Computed values

With r2SCAN, we obtain for a neutral vacancy on the Al sublattice (V_Al) (next to 2 Al and 8 Mg) in BaMg9Al3 in P-1 (26 atoms per supercell) a density of states within about 0.4 eV of the Fermi level of 0.389 states/eV per atom.
Calculations on a neutral vacancy on the Ga sublattice (V_Ga) (site 4 of 6) in Ga6N5Sb in Pm (24 atoms per supercell) with r2SCAN yield a density of states within about 0.4 eV of the Fermi level of 0.291 states/eV per atom.
Calculations on substitutional Li on the Ge site (Li_Ge) in orthorhombic Cu2GeSe3 (1 out of 5) with r2SCAN yield a density of states within about 0.4 eV of the Fermi level of 0.371 states/eV per atom.
With HSE06, we obtain for a two-dimensional crystal of Sn3Se4 a density of states within about 0.4 eV of the Fermi level of 0.375 states/eV per atom.
With TASK, we obtain for La3NiIn5 in P31m a density of states within about 0.4 eV of the Fermi level of 0.402 states/eV per atom.
With PBEsol, we obtain for a neutral H interstitial in Hf4AlC3 in P63/mmc (48-atom cell) a density of states within about 0.4 eV of the Fermi level of 0.208 states/eV per atom.
Calculations on substitutional In on the vanadium site (In_V) in pyrochlore Y2V2O7 (1 out of 8) with r2SCAN yield a density of states within about 0.4 eV of the Fermi level of 0.194 states/eV per atom, a spin polarisation near the Fermi level of 99.96 %, a net spin moment of the cell of 6 μB and a largest spin moment on one atom of 0.859 μB.
With LDA, we obtain for Ta8VN9 in R3m (dopants far apart) a density of states within about 0.4 eV of the Fermi level of 0.091 states/eV per atom.
Calculations on substitutional Y on the W site (Y_W) in WP2 in C2/m (1 out of 12) with TM yield a density of states within about 0.4 eV of the Fermi level of 0.338 states/eV per atom.
With r²SCAN-L, we obtain for a neutral vacancy on the Ir sublattice (V_Ir) in Ba2IrMnO6 in Fm-3m (40 atoms per supercell) (remark: doubtful: the cells may be in different spin or electronic states, so their differences needn't come from the stated change) a density of states within about 0.4 eV of the Fermi level of 0.524 states/eV per atom, a spin polarisation near the Fermi level of 54.64 % and a net spin moment of the cell of 19.75 μB.
Calculations on Mg2YPd4Zn in R-3m with LAK yield a density of states within about 0.4 eV of the Fermi level of 0.404 states/eV per atom.
Calculations on WCo4Al in P-3m1 with HSE06 yield a density of states within about 0.4 eV of the Fermi level of 0.471 states/eV per atom, a spin polarisation near the Fermi level of -26.63 % and a largest spin moment on one atom of 2.083 μB.
With rev-vdW-DF2, we obtain for Hf substituting for Zr (site 3 of 3) in ZrNbCN in P3m1 (8.33% Hf) a density of states within about 0.4 eV of the Fermi level of 0.285 states/eV per atom.
Calculations on a neutral Al vacancy (site 4 of 8) in IrRh2Al8 in P1 (33-atom cell) with r2SCAN yield a density of states within about 0.4 eV of the Fermi level of 0.324 states/eV per atom.
With PBEsol, we obtain for a neutral vacancy on the Ti sublattice (V_Ti) (next to 2 C and 1 N) in Ti8C3N2 in C2/m (26 atoms per supercell) a density of states within about 0.4 eV of the Fermi level of 0.524 states/eV per atom.
Calculations on Pd2AgSe4 in I4_1/amd with LDA yield a density of states within about 0.4 eV of the Fermi level of 0.474 states/eV per atom.